Computed values

## Ga2AlB3N6 (space group P3m1, No. 156)
r²SCAN+rVV10 results
electronic density of states near the Fermi level (within about 0.4 eV): 0.256 states/eV per atom